{"formula": "ordered GaTe0.5Se0.5", "case": "neutral antisite gallium on the tellurium sublattice in a sheet, periodic cell with 32 atoms", "xc": "r2SCAN+D3(BJ)", "remark": "doubtful", "electron affinity (EA) [eV]": 4.76}
{"formula": "tetragonal intermetallic RhCu2In", "sg": "#123", "case": "germanium atom occupying an indium lattice site, substitution level 1/8", "xc": "DFT (r2SCAN)", "N(E) within ~0.4 eV of E_F [states/eV per atom]": 0.269}
{"formula": "trigonal LaAl2Si2 (lanthanum aluminum silicide)", "sg": "#164", "case": "neutral antisite aluminum on the silicon sublattice, periodic cell with 45 atoms", "xc": "DFT (PBEsol)", "N(E) within ~0.4 eV of E_F [states/eV per atom]": 0.346}
{"formula": "(11-20)-oriented rhombohedral ordered Mg0.2Hg0.6Zn0.2Te surface", "sg": "#160", "case": "9.1 Å slab", "xc": "hybrid DFT (HSE06)", "electron affinity (EA) [eV]": 3.85}
{"formula": "orthorhombic Fe2NiB2 (iron nickel boride)", "sg": "#71", "xc": "DFT (PBEsol)", "N(E) within ~0.4 eV of E_F [states/eV per atom]": 0.673, "spin polarization around the Fermi energy [%]": -37.88, "largest single-site spin moment (m_max) [μ_B]": 1.782, "energy of mixing ΔE_mix (reference states: Fe3B2 and Ni3B2, both in space group Immm) [meV per atom]": -39.30}
{"formula": "monoclinic ordered NaAlS0.5Se1.5", "sg": "#5", "case": "antimony atom occupying a sulfur lattice site, substitution level 1/6", "xc": "hybrid DFT (HSE06)", "calculated largest spacing between adjacent energy levels near the Fermi level [eV]": 1.574, "calculated HOMO-LUMO gap [eV]": 1.471, "net μ_spin per cell [μ_B]": 1, "largest single-site spin moment (m_max) [μ_B]": 0.506}
{"formula": "monoclinic ordered InP0.625Sb0.375", "sg": "#8", "case": "neutral lithium at an interstitial site, 32 atoms per supercell, pure elements as reference", "xc": "hybrid DFT (HSE06)", "remark": "doubtful: it includes the strain energy of another functional's geometry", "defect formation enthalpy ΔH_f [eV]": -0.14}
{"formula": "Ti3W3Al2", "sg": "R32", "xc": "DFT (r2SCAN)", "E_form [eV per atom]": -0.17}
{"formula": "(010)-oriented monoclinic ordered Sc0.25In0.5Ga0.25N surface", "sg": "#8", "case": "6.4 Å slab", "xc": "DFT (r2SCAN)", "average distance from each atom to its closest neighbor [Å]": 2.055, "slab thickness d between the centres of the outermost atoms [Å]": 5.169, "minimum interatomic distance [Å]": 1.886}
{"formula": "MnAu2Zn", "case": "(110) film, about 9 Å thick", "xc": "DFT (r2SCAN)", "net magnetic moment μ [μB/atom]": 1.13}
{"formula": "(10-11)-oriented rhombohedral intermetallic Au7Ag6 surface", "sg": "#166", "case": "4.6 Å slab", "xc": "vdW-DF-C09", "remark": "doubtful: it includes the strain energy of another functional's geometry", "surface energy [J m⁻²]": 1.36}
{"formula": "orthorhombic RuWO5 (ruthenium tungsten oxide)", "sg": "#51", "case": "(100) slab, 5.8 Å slab", "xc": "mBEEF", "work function Φ [eV]": 4.95}